| formula | symmetry | method | remark | result |
|---|---|---|---|---|
| Ga2Co2Mn2SrGe2 | P4mm, No. 99 | DFT-r2SCAN | - | current spin polarization along the optimal direction 5 %; maximum altermagnetic spin splitting 0.93 eV; average AM spin splitting 0.160 eV; energy of the lowest non-altermagnetic order relative to the lowest altermagnetic order 3.3 meV per magnetic atom |
| YCo | Pnma | DFT-r2SCAN | not an altermagnet, but too close in energy to one to be ranked | current spin polarization along the optimal direction 0.00 %; maximum altermagnetic spin splitting 0.00 eV; average AM spin splitting 0.000 eV |
| MnInO5As | C2/c, No. 15 | DFT-r2SCAN | not an altermagnet | current spin polarization along the optimal direction 0.00 %; maximum altermagnetic spin splitting 0.00 eV; average AM spin splitting 0.000 eV |
| Fe-Ir compound FeIr | P63/mmc, No. 194 | DFT-r2SCAN | - | current spin polarization along the optimal direction 0.00 %; maximum altermagnetic spin splitting 0.59 eV; average AM spin splitting 0.092 eV; energy of the lowest non-altermagnetic order relative to the lowest altermagnetic order 46.6 meV per magnetic atom |
| AlOsO4 | P-1 | DFT-r2SCAN | not an altermagnet | current spin polarization along the optimal direction 0.00 %; maximum altermagnetic spin splitting 0.00 eV; average AM spin splitting 0.000 eV |
| MnFeN | Pmn21 | DFT-r2SCAN | not an altermagnet | current spin polarization along the optimal direction 0.00 %; maximum altermagnetic spin splitting 0.00 eV; average AM spin splitting 0.000 eV |
| Fe-Ir-Ga compound Fe3Ir4Ga | Im-3m, No. 229 | DFT-r2SCAN | not an altermagnet | current spin polarization along the optimal direction 0.00 %; maximum altermagnetic spin splitting 0.00 eV; average AM spin splitting 0.000 eV |
| LiFe2SbO6 | Cmc21 | r2SCAN+U | not an altermagnet | current spin polarization along the optimal direction 0.00 %; maximum altermagnetic spin splitting 0.00 eV; average AM spin splitting 0.000 eV |
| BaCu3O4 (barium copper oxide) | P4/mmm, No. 123 | DFT-r2SCAN | - | current spin polarization along the optimal direction 0.00 %; maximum altermagnetic spin splitting 0.00 eV; average AM spin splitting 0.000 eV |
| AgVI3 (silver vanadium iodide) | R3c, No. 161 | r2SCAN+U+rVV10 | not an altermagnet | current spin polarization along the optimal direction 0.00 %; maximum altermagnetic spin splitting 0.00 eV; average AM spin splitting 0.000 eV |
| trititanium pentoxide | Cmc21, No. 36 | r2SCAN+U | not an altermagnet | current spin polarization along the optimal direction 0.00 %; maximum altermagnetic spin splitting 0.00 eV; average AM spin splitting 0.000 eV |
| Tb2Mn2O5 (terbium manganese oxide) | Cm, No. 8 | DFT-r2SCAN | not an altermagnet | current spin polarization along the optimal direction 0.00 %; maximum altermagnetic spin splitting 0.00 eV; average AM spin splitting 0.000 eV |